Calculated properties

| compound | theory | E_rel (start = 0) [eV] |
|---|---|---|
| HfO2: the (−111) surface of monoclinic HfO2 with 3 F and 3 H added, structure 9e646b | r2SCAN meta-GGA | -0.65 |
| InSe: monolayer InSe with 1 F and 2 O added, structure 6182a0 | PBEsol | -4.16 |
| Si: the Si(001) surface with 1 C, 2 Cl and 1 Si added, structure 14733c | PBEsol | -0.10 |
| TiN: the TiN(001) surface with 1 Al and 2 H added, structure 0d10fc | PBEsol | -0.02 |
| ZrO2: monoclinic ZrO2 with 2 Al and 1 O added, and 2 Zr removed, in charge state −1, structure 113915 | PBEsol | 0.07 |
| SiO2: α-quartz with 1 O and 1 P added, and 1 Si removed, in charge state +1, structure 4bde89 | PBEsol | -0.15 |
| InP: InP with 2 N added, and 2 In and 1 P removed, structure d153d9 | PBEsol | -0.17 |
| SiC: 4H-SiC with 3 C and 1 O added, and 2 Si removed, structure 603d1a | PBEsol | -1.37 |
| Ru: the Ru(0001) surface with 1 C and 3 O added, structure 49dc1f | PBEsol | -0.30 |
| MgO: MgO with 1 C and 2 H added, and 1 Mg removed, in charge state +2, structure cdff50 | PBEsol | -6.48 |
| Al2O3: α-Al2O3 with 1 C and 2 H added, structure 656609 | r2SCAN meta-GGA | -7.60 |
| AlN: AlN with 2 B and 1 Si added, and 2 Al removed, in charge state +2, structure 24f4db | PBEsol | -2.50 |
| BN: monolayer hexagonal BN with 1 Al and 4 C added, and 1 B removed, structure 4dc1a7 | PBEsol | -8.05 |
| WSe2: monolayer WSe2 with 3 Si added and 2 Se removed, structure d7ee4d | PBEsol | -0.53 |